First-principles data

ordered Al0.5In0.5N (P-4m2) was studied in PET-OMAD-S (machine-learned potential), where its incompressibility equals 163 GPa.

C1 N3 Ti4 (Pmmm) was studied in PET-OMAD-S (machine-learned potential), where its incompressibility equals 278 GPa.

Cu1 In4 Sb1 (C2/m) was studied in DFT (PBEsol) (remark: without LO-TO splitting), where its top zone-centre optical mode equals 177 1/cm.

ordered Sr0.25Ca0.75Ge (Cm) (+2% uniaxial strain along [100]) was studied in DFT (PBEsol), where its theoretical E_gap equals 0.00 eV.

Hf1 Pt1 S1 Se3 (P3m1) was studied in r2SCAN+SOC (remark: doubtful: it includes the strain energy of another functional's geometry), where its E_form equals -1.06 eV atom⁻¹.

Within HSE06+D3(BJ), ZrSn2S4Se2 (P3m1) (at 1 GPa) is found to have a theoretical smallest direct gap of 1.803 eV.

Within HSE06 hybrid DFT, Al1 Co1 Ir1 Ti1 (F-43m) is found to have a lowest zone-center optical phonon frequency (negative if imaginary) of 188.1 1/cm.

Within r2SCAN meta-GGA, Bi4 Gd1 La3 Y4 (C2/m) is found to have an atomic volume of 30.8 Å3/atom.

Within r2SCAN+SOC, Ti3Nb3Al2C4 (P-3m1) is found to have a DOS within ~0.4 eV of EF of 0.299 states/eV per atom.

Zn2Ga2O5 (R3m) (-3% biaxial strain in the (10-10) plane) was studied in HSE06 hybrid DFT (remark: without LO-TO splitting), where its top zone-centre optical mode equals 693 1/cm.

Within mBEEF, ThCr2Si2-type BaRu2As2 (remark: doubtful: it includes the strain energy of another functional's geometry) is found to have an E_form of -0.82 eV atom⁻¹.

Within r2SCAN+D3(BJ), Pb2 S5 Se1 Zr1 (P3m1) (on the lattice of ZrSn2S5Se) is found to have a lowest zone-center optical phonon frequency (negative if imaginary) of 18.80 1/cm.

Co2 Ir2 Ni1 (Cm) was studied in TM, where its net magnetization equals 0.78 Bohr magnetons per atom.

Within HSE06 hybrid DFT, Au1 Cu1 Zr2 (Pmm2) is found to have a DOS within ~0.2 eV of EF of 0.876 states/eV per atom and an average Fermi velocity of 3.119 10⁵ m/s.

Al1 Ca1 Mg1 Zn2 (I-4m2) (-1.5% biaxial strain in the (001) plane) was studied in DFT (PBEsol), where its theoretical E_gap equals 0.00 eV.

Hf1 In4 O8 (C2/m) was studied in MACE-MPA-0 (machine-learned potential), where its polycrystalline shear modulus in the Voigt-Reuss-Hill approximation equals 44.67 GPa, its Hill-averaged Young's modulus equals 119.0 GPa, its Poisson's ratio (Hill) equals 0.332, its aggregate compressional wave velocity VP equals 5.251 km s⁻¹, its S-wave velocity of the polycrystalline material equals 2.631 km s⁻¹ and its ΘD (elastic) equals 355.0 K.